Formula & System & Theory & Remark & Result \\
\hline
α-cristobalite SiO2(101) with a single-silanol density of 4.9 × 10^14 cm⁻² & etch step (*O)2SiF2 + H2O(g) → (*O)SiF2(OH) + *OH (H2O breaking the Si-O back bond; once the site has reacted with 1 HF), 1.63 nm² cell & ωB97M-V//r2SCAN+rVV10 with a CCSD(T) cluster correction & r2SCAN+rVV10 missed its lab check on barriers; a higher saddle may lie on the way & activation energy from the adsorbed state 1.54 eV; transition state energy with respect to the separated reactants 0.89 eV; reverse barrier 1.00 eV \\
O3 on clean amorphous InGaZnO4 & coverage 0.86 per nm², intact & RPBE-D3//r2SCAN+rVV10 & not checked against measurements; the gap nearly closes, so it's sensitive to the cell and method; one small patch, and a learned potential made the glass & adsorption energy E_ads (negative = exothermic) -0.60 eV \\
gaseous CuCp(py)⁻ & doublet, anion of: (cyclopentadienyl)(pyridine)copper & ωB97X-D3(BJ) & - & zero-point energy correction 4.600 eV \\
clean (0001) surface of ruthenium & reaction Ru(tmm)(CO)3 → C7H5O3Ru* + H* (by C-H scission; Ru(tmm)(CO)3 = tricarbonyl(trimethylenemethane)ruthenium) at a full inhibitor layer of butanal (bound by butanal → C4H7O* + ½ H2; 3.8 per nm²), 1.57 nm² cell & optB88-vdW//r2SCAN+rVV10 & not checked against measurements; the inhibitors move aside, over an unknown barrier & ETS relative to the separated reactants 0.39 eV; activation barrier from the adsorbed state 1.12 eV; ETS(inhibited) − ETS(uninhibited), each at its best site 3.11 eV; reaction energy with the products still adsorbed, referenced to the separated reactants -0.23 eV \\